DFT results

excess argon atom in a-MoN, in one cell, at the most stable site, with nearby atoms N 2.45, N 2.64, Mo 2.68, N 2.71, Mo 2.72, N 2.79, Mo 3.03, Mo 3.08, Mo 3.14, Mo 3.35, Mo 3.37, Mo 3.42 Å away; DFT-r2SCAN (remark: a most stable site has a host atom moved to another place, and a lower one may have been missed; a learned potential made the glass); Bader charge of Ar -0.08 e; rough partial volume of Ar 23.2 Å³; largest displacement of a host atom (one of N) 2.04 Å